First-principles data

* InLiP$_{2}$O$_{6}$ in C2: PBE+D3(BJ) electron effective mass 0.67 m_e
* molybdenum ditelluride (MoTe$_{2}$), two-dimensional (2D) nanosheet, +1% in-plane biaxial strain: DFT (LDA) energy relative to the unstrained cell 2.404 meV/atom, mean in-plane stress, positive in tension 1.111 N/m
* Fe$_{4}$PtNi$_{3}$ in P4/mmm: PET-OMat-S (machine-learned potential) volume 11.9 Å³/atom
* LaInAs in I4$_{1}$md: DFT-r2SCAN formation energy -0.89 eV/atom
* Ge3Si3N8 in R-3m: PET-OMat-S+D3(BJ) (machine-learned potential) formation energy -0.70 eV/atom
* BaScGeH in P3m1, on the lattice of BaAlGeH: DFT-HSE06 computed band gap 1.57 eV
* CdGeO2Br2 in Pmm2, on the lattice of CdGeO2Cl2: PBE+D3(BJ) mean distance to the nearest neighbour 2.168 Å, mean distance from the Br site to its 2 nearest neighbours 2.548 Å
* Sc$_{2}$SeTe$_{2}$, two-dimensional (2D) nanosheet, in-plane uniaxial ε = +3%, ⊥ shortest lattice translation: DFT-PBE electron affinity 4.64 eV
* Ga$_{4}$Al$_{2}$NAs$_{5}$ in P3m1: GFN1-xTB (tight binding) lowest optical phonon at the zone centre (negative if imaginary) 28.47 cm⁻¹
* CoAlO$_{3}$ in R$\bar{3}$, at 9 gigapascals: GW (G0W0 from PBE) computed band gap 2.50 eV
* Mn$_{2}$Fe$_{3}$Pd$_{7}$ in Fmmm: DFT-PBEsol (remark: not the ground state) density of states within about 0.4 eV of the Fermi level 0.845 states/eV per atom, spin polarisation near the Fermi level -45.19 %, largest spin moment on one atom 3.616 μB
* Nb$_{3}$Mo$_{3}$PtAl in Pmm2, biaxial ε$_{∥}$ = -0.75%, (100) plane: DFT-PBE density of states within about 0.2 eV of the Fermi level 1.111 states/eV per atom
* MgCu$_{2}$GeTe$_{4}$ in I$\bar{4}$: PET-MAD-S 1.6 (machine-learned potential) lowest optical phonon at the zone centre (negative if imaginary) 53.76 cm⁻¹
* GaAlP2 in R3m: SevenNet-0 (machine-learned potential) shear modulus (Hill average) 29.34 GPa, Young's modulus (Hill average) 78.17 GPa, elastic constant C11 121.2 GPa, elastic constant C12 58.54 GPa, elastic constant C13 53.08 GPa, elastic constant C33 126.4 GPa
* MgCdSn$_{2}$O$_{6}$ in R3: MACE-MPA-0 (machine-learned potential) lowest optical phonon at the zone centre (negative if imaginary) 115.9 cm⁻¹
* InYAl$_{4}$N$_{6}$ in P3m1: DFT-PBEsol volume 12.4 Å³/atom
* strontium titanium oxide (SrTiO$_{3}$) in P6$_{3}$/mmc, biaxial ε$_{∥}$ = +1.2%, (0001) plane: r2SCAN+D3(BJ) computed smallest direct gap 2.182 eV [experimental value: unstrained SrTiO3 (cubic perovskite, Pm-3m): smallest direct gap 3.75 eV (Γ-Γ)]
* Cd$_{6}$HgTe$_{7}$ in R3m: revTPSS hole mass (harmonic mean over directions) 0.134 m_e
* CaTi2Ga2 in P4/nmm, on the lattice of CaTi2Pb2: DFT-PBE computed band gap 0.00 eV
* SrAg$_{2}$Si$_{2}$ in I4/mmm: DFT-PBEsol (remark: without LO-TO splitting) highest zone-center phonon 406 cm-1
* Ca$_{2}$Sc$_{2}$CAs$_{2}$ in P$\bar{6}$m2, +3.6% [0001] uniaxial strain, lateral dimensions fixed: PET-MAD-S 1.6 (machine-learned potential) (remark: without LO-TO splitting) highest zone-center phonon 378 cm-1
* In$_{3}$Al$_{4}$P$_{3}$As$_{4}$ in R3m: PET-OMAD-S+D3(BJ) (machine-learned potential) lowest optical phonon at the zone centre (negative if imaginary) 31.37 cm⁻¹
* NbTiV$_{2}$Si$_{4}$ in Pmmm: DFT-r2SCAN density of states within about 0.2 eV of the Fermi level 0.621 states/eV per atom
* KCo$_{2}$Mg$_{9}$ in P6/mmm: DFT (LDA) formation energy 0.20 eV/atom